First-principles data

[PBEsol on r²SCAN geometries] Ge on Ta's site in amorphous Ru50Ta50, mean over sites (remark: the same calculation in r2SCAN missed its lab check; a learned potential made the glass; only 1 site gave a value; sites were chosen for an easy hop of the host's atom): activation energy of the vacancy hop relative to Ta's own (barrier difference less binding) = -1.22 eV
[r2SCAN] W substituting for Ta in amorphous Ni50Ta50, mean over sites (remark: this method missed its lab check; a learned potential made the glass; only 2 sites gave a value; sites were chosen for an easy hop of the host's atom): activation energy of the vacancy hop relative to Ta's own (barrier difference less binding) = 0.76 eV
[PBEsol on r²SCAN geometries] Pt on Ta's site in amorphous Ta4N5, mean over sites (remark: not checked against measurements; a learned potential made the glass; other atoms move most in some hops; some hops don't start from their lowest state; some hops differ from the host atom's; sites were chosen for an easy hop of the host's atom): activation energy of the vacancy hop relative to Ta's own (barrier difference less binding) = 0.17 eV
[r2SCAN] Hf substituting for Ta in amorphous Ru50Ta50, mean over sites (remark: this method missed its lab check; a learned potential made the glass; only 2 sites gave a value; sites were chosen for an easy hop of the host's atom): activation energy of the vacancy hop relative to Ta's own (barrier difference less binding) = -0.47 eV
[RPBE on r²SCAN geometries] Rh substituting for Ta in amorphous Ru50Ta50, mean over sites (remark: the same calculation in r2SCAN missed its lab check; a learned potential made the glass; only 2 sites gave a value; sites were chosen for an easy hop of the host's atom): activation energy of the vacancy hop relative to Ta's own (barrier difference less binding) = 0.53 eV
[RPBE on r²SCAN geometries] Cu substituting for Ta in amorphous TaB2, mean over sites (remark: not checked against measurements; a learned potential made the glass; some hops end in hardly any well; some hops differ from the host atom's; sites were chosen for an easy hop of the host's atom): activation energy of the vacancy hop relative to Ta's own (barrier difference less binding) = -1.45 eV
[RPBE on r²SCAN geometries] Cu substituting for Ta in amorphous Ni50Ta50, mean over sites (remark: the same calculation in r2SCAN missed its lab check; a learned potential made the glass; only 2 sites gave a value; sites were chosen for an easy hop of the host's atom): activation energy of the vacancy hop relative to Ta's own (barrier difference less binding) = 0.35 eV
[r2SCAN] W substituting for Ta in amorphous Cu50Ta50, mean over sites (remark: this method missed its lab check; a learned potential made the glass; some hops don't start from their lowest state; only 2 sites gave a value; sites were chosen for an easy hop of the host's atom): activation energy of the vacancy hop relative to Ta's own (barrier difference less binding) = 0.73 eV
[RPBE on r²SCAN geometries] Cu substituting for Ta in amorphous Cu50Ta50, mean over sites (remark: the same calculation in r2SCAN missed its lab check; a learned potential made the glass; only 2 sites gave a value; sites were chosen for an easy hop of the host's atom): activation energy of the vacancy hop relative to Ta's own (barrier difference less binding) = 0.12 eV
[RPBE on r²SCAN geometries] Re substituting for Ta in amorphous TaN, mean over sites (remark: not checked against measurements; a learned potential made the glass; other atoms move most in some hops; some hops differ from the host atom's; sites were chosen for an easy hop of the host's atom): activation energy of the vacancy hop relative to Ta's own (barrier difference less binding) = -0.38 eV
[RPBE on r²SCAN geometries] Cu substituting for Ta in amorphous Ta4N5, mean over sites (remark: not checked against measurements; a learned potential made the glass; some hops differ from the host atom's; only 1 site gave a value; sites were chosen for an easy hop of the host's atom): activation energy of the vacancy hop relative to Ta's own (barrier difference less binding) = -0.11 eV